Compound & Space group & Case & Functional & Calculated electronic band gap of the bands employed [eV] \\
\hline
ZnSb2 & P41212 & temperature: 600, carriers: electrons, doping: 19 & r²SCAN's bands with HSE06's correction to the gap (without spin-orbit coupling) & 1.35 \\